Crystal & Symmetry & Case & Functional & Largest shift of a host atom [Å] \\
\hline
body-centered cubic elemental tantalum & - & neutral Ta$_\text{i}$ center, 32-atom supercell & DFT (PBEsol) & 0.589 \\
N$_6$NbTa$_5$ & Cm & neutral N$_\text{i}$ center, 24-atom supercell & DFT (PBE) & 0.092 \\